DFT results

Compound; Symmetry; Case; Functional; Result; measured
BFe2Ir; #63; -; r2SCAN meta-GGA; "resistivity times mean free path along worst axis 14.8 ×10⁻¹⁶ Ω m²; spin polarisation of current 58 %"; -
Rh4SnZn3; #123; -; r2SCAN meta-GGA; "mean Bader charge (Rh) -0.57 e; mean Bader charge (Zn) 0.48 e; mean Bader charge (Sn) 0.82 e"; -
Ce2Cs2Se6Sn; #12; -; r2SCAN+rVV10; "nearest neighbours (Ce–Se) 2.86 Å; nearest neighbours (Sn–Se) 2.98 Å; nearest neighbours (Cs–Se) 3.61 Å"; -
K2SSeSn; #11; -; r2SCAN+rVV10; calculated least direct gap with spin-orbit coupling 1.61 eV; -
AuRh2Y5; #140; -; r2SCAN meta-GGA; volume 24 Å³ per atom; -
Ir5Nb4V; #123; 193Ir Mössbauer parameters; r2SCAN meta-GGA; mean isomer shift against Ir metal 1.13 mm/s; -
In2PuSe4Y; #10; -; r2SCAN+rVV10; "hole mass (at 8° from the normal to the ab plane) 0.25 m_e; hole mass (at 8° from a) 0.65 m_e; hole mass (along b) 0.75 m_e"; -
orthorhombic inverse perovskite OSiSr3; -; -; r2SCAN+rVV10; "hole mass (along b) 0.25 m_e; hole mass (along c) 0.26 m_e; hole mass (along a) 0.27 m_e"; -
Rb3B6O10Cl; R3m; -; r2SCAN meta-GGA; "hole mass (in the ab plane) 8.6 m_e; hole mass (along c) 20 m_e"; -
BaHgIn3; I4mm; -; r2SCAN meta-GGA; "unscreened plasma energy of free electrons 5.08 eV; least unscreened plasma energy over polarisations 3.90 eV; lowest plasmon 9.70 eV; plasmonic quality −ε1/ε2 at 633 nm 0.16; sunlight absorbed by an opaque piece 38 %; daylight through a 10 nm film 20 %"; -
Ba6Nb2O11; #1; -; r2SCAN meta-GGA; "shear modulus 37.2 GPa; Young's modulus 97.8 GPa; Poisson ratio 0.31; density 5.86 g/cm³; hydrostatic bulk modulus 85.8 GPa; universal anisotropy index 0.13"; Ba6Nb2O11 (phase not stated): density 5.98 g/cm³ (given as specific gravity)
AsBa8N4; #12; -; r2SCAN+rVV10; "plasma frequency 0.90 eV; rms Fermi velocity 2.48 ×10⁵ m/s; resistivity times mean free path 170 ×10⁻¹⁶ Ω m²; lowest plasma frequency 0.49 eV; highest plasma frequency 1.13 eV; resistivity times mean free path along best axis 102 ×10⁻¹⁶ Ω m²"; -
Co3IrAl4; P4/mmm; -; r2SCAN meta-GGA; "elastic constant (C11) 331 GPa; elastic constant (C12) 134 GPa; elastic constant (C13) 124 GPa; elastic constant (C33) 377 GPa; elastic constant (C44) 149 GPa; elastic constant (C66) 157 GPa"; -
LaPd2Sb2Zr; #164; 121Sb Mössbauer parameters; r2SCAN meta-GGA; "isomer shift against InSb (Sb) 1.87 mm/s; quadrupole coupling (Sb) 0.90 mm/s; field gradient Vzz (Sb) -2.06 ×10²¹ V/m²; field gradient's asymmetry (Sb) 0.21"; -
LaMnNSi; #129; -; r2SCAN meta-GGA; "elastic constant (C11) 156 GPa; elastic constant (C12) 76.3 GPa; elastic constant (C13) 60.6 GPa; elastic constant (C33) 266 GPa; elastic constant (C44) 83.1 GPa; elastic constant (C66) 80.3 GPa"; -
HfSe4U; #12; -; r2SCAN+rVV10; "nearest neighbours (Hf–Se) 2.66 Å; nearest neighbours (U–Se) 2.81 Å"; -